First-principles data

PBEsol run on tetragonal GaAuZr4 (P4/mcc), neutral zirconium vacancy, calculated in a cell of 24 atoms finished: DOS near EF (about ±0.4 eV) = 1.113 states/eV per atom
r2SCAN+D3(BJ) run on rhombohedral NbZr4CN4 (R3m), neutral nitrogen vacancy (site 2 of 4), calculated in a cell of 30 atoms finished: DOS near EF (about ±0.4 eV) = 0.346 states/eV per atom
SOGGA11 run on Ti6In6PN2 (C2/m) finished: DOS near EF (about ±0.4 eV) = 0.579 states/eV per atom
r2SCAN+SOC run on tetragonal Pt3IrBa2Ge4 (P-4m2), strontium atom occupying a barium lattice site, site fraction 1/8 finished: DOS near EF (about ±0.4 eV) = 0.523 states/eV per atom